Au2 Ba5 Ga1 [I4/mcm, tetragonal]
functional: DFT (r2SCAN)
electrons outside the atoms per formula unit: 0.05

CoNiZn2 [I4/mmm]
functional: DFT (r2SCAN)
mean spins with what they induce (Co): 1.79 μB

C24H30CdN4O10S2 [C2, monoclinic]
functional: r2SCAN+rVV10 shifted to the HSE06 gap
refractive index at 589 nm (at 47° from c): 1.61
refractive index at 589 nm (along b): 1.77
refractive index at 589 nm (at 15° from a): 1.80

Fe2 Nb1 O9 Sr3 [P-3m1, trigonal]
functional: r2SCAN+U
permittivity at 633 nm (ε1): 3.9
permittivity at 633 nm (ε2): 1.4

Ga1 Mg8 Pt2 [C2/m, monoclinic]
functional: DFT (r2SCAN)
colour CIELAB (L*): 89
colour CIELAB (a*): -1
colour CIELAB (b*): 5
colour CIELAB (C*): 5

metaarsenous acid [Pna2_1, orthorhombic]
functional: r2SCAN+rVV10 shifted to the HSE06 gap
onset of direct absorption at 1 per μm: 5.33 eV
computed onset above band gap: 0.28 eV
onset of direct absorption at 10 per μm: 5.43 eV
direct absorption at 589 nm: 0.00 per μm
efficiency of an ideal solar cell 0.5 μm thick by direct absorption: 0.0 %

RbNpSeS [R3m]
functional: r2SCAN+rVV10 shifted to the HSE06 gap
refractive index at long wavelengths: 2.41
electronic permittivity: 5.80
refractive index at 589 nm: 2.76
birefringence at long wavelengths: 0.374
birefringence at 589 nm: 0.785
onset of direct absorption at 1 per μm: 1.66 eV

Cu7 Zn1 [Fm-3m, cubic]
functional: DFT (r2SCAN)
energy of formation: -0.04 eV/atom

Li2CoF4 [C2/m]
functional: r2SCAN+U
mean Bader basin volume (Li): 3.0 Å³
mean Bader basin volume (Co): 8.9 Å³
mean Bader basin volume (F): 14.4 Å³

Cu1 Hf2 Pt3 [P4mm, tetragonal]
functional: DFT (r2SCAN)
plasma frequency: 4.70 eV
rms Fermi velocity: 7.07 ×10⁵ m/s
resistivity times mean free path: 16.4 ×10⁻¹⁶ Ω m²
lowest plasma frequency: 3.89 eV
highest plasma frequency: 5.06 eV
resistivity times mean free path along best axis: 14.0 ×10⁻¹⁶ Ω m²

K2 P2 S7 Sm1 [C2, monoclinic]
functional: r2SCAN+rVV10
bulk modulus: 19 GPa

Ta2NbIr [Ama2]
functional: DFT (r2SCAN)
volume: 17.0 Å³/atom

Cr3FeP4 [Pm]
functional: DFT (r2SCAN)
states at the Fermi level per eV per atom of its element (Cr 3d): 0.47
states at the Fermi level per eV per atom of its element (Fe 3d): 0.69
states at the Fermi level per eV per atom of its element (P 3p): 0.11

Hf1 Pd2 Pt5 [Fmmm, orthorhombic]
functional: DFT (r2SCAN)
energy of formation: -0.57 eV/atom

Cu1 S8 Sn4 [F-43m, cubic]
functional: DFT (r2SCAN)
states at the Fermi level per eV per atom of its element (Cu 3d): 0.089
states at the Fermi level per eV per atom of its element (Sn 5s): 0.26
states at the Fermi level per eV per atom of its element (Sn 5p): 0.017
states at the Fermi level per eV per atom of its element (S 3p): 0.19

Cu3 Te8 [R-3, rhombohedral]
functional: r2SCAN+rVV10
computed band gap: 0.00 eV

Ba1 Ga5 Pd1 Pt1 [Imm2, orthorhombic]
functional: DFT (r2SCAN)
interband ε2 (3 eV): 9.3
interband ε2 (5 eV): 6.9

Y3ZrSb4 [Cmmm]
functional: r2SCAN+rVV10
computed band gap: 0.00 eV

BaLa2Ag3 [P4/mmm]
functional: DFT (r2SCAN)
states at the Fermi level per eV per atom of its element (Ba 5d): 0.86
states at the Fermi level per eV per atom of its element (La 5d): 1.33
states at the Fermi level per eV per atom of its element (La 4f): 0.15
states at the Fermi level per eV per atom of its element (Ag 4d): 0.070

In1 Ru2 Y3 [P4/mmm, tetragonal]
functional: DFT (r2SCAN)
remark: metallic, and in good metals electrons carry most of the heat
electronic thermal conductivity by Wiedemann Franz at 300 K (PBEsol): 61 W/(m K)
bulk over shear modulus: 2.23
longitudinal sound speed: 4.44 km/s
transverse sound speed: 2.35 km/s
mean sound speed: 2.63 km/s
Debye temperature: 279 K
minimum lattice thermal conductivity: 0.65 W/(m K)

Fe1 Pd1 Y4 [C2/c, monoclinic]
functional: DFT (r2SCAN)
energy of formation: -0.21 eV/atom

Ag2 S2 Se2 Sn1 Sr1 [C2, monoclinic]
functional: DFT (r2SCAN)
r2SCAN gap without the coupling: 0.37 eV

Ac2 La1 O6 Y1 [P2_1/c, monoclinic]
functional: DFT (r2SCAN)
mean Bader charge (La): 2.07 e
mean Bader charge (Y): 2.20 e
mean Bader charge (Ac): 2.23 e
mean Bader charge (O): -1.46 e

Ge1 Ir1 S4 [C2/m, monoclinic]
functional: r2SCAN+rVV10
unscreened plasma energy of free electrons: 2.67 eV
least unscreened plasma energy over polarisations: 1.67 eV
lowest plasmon: 1.22 eV
width of clear window above plasmon: 0.00 eV
sunlight absorbed by an opaque piece: 68 %
daylight through a 10 nm film: 64 %